tetragonal InRh₄La₂Ge₃ (space group P4̄m2, No. 115) | r2SCAN | number of 5s electrons per indium atom in filled states: 1.1 | indium 5s band centre (filled states only, Fermi level at zero): -6.05 eV | number of 5p electrons per indium atom in filled states: 1.9 | indium 5p band centre (filled states only, Fermi level at zero): -3.37 eV | number of 4s electrons per germanium atom in filled states: 1.3 | germanium 4s band centre (filled states only, Fermi level at zero): -9.15 eV